Calculated properties

At the PBEsol level, Ge2IrNiPd2 (P-4m2, tetragonal) shows a cell parameter a of 3.673 angstrom, a c of 6.356 angstrom, a density of 11.80 g/cc, a mean nearest-neighbor separation of 2.423 angstrom and a shortest nearest-neighbor distance of 2.420 angstrom.
At the r2SCAN level, the (1 0 0) surface plane of thorium oxyselenide (P4/nmm, tetragonal) (t_film = 8.0 Å) shows an ionization energy of 4.8 eV.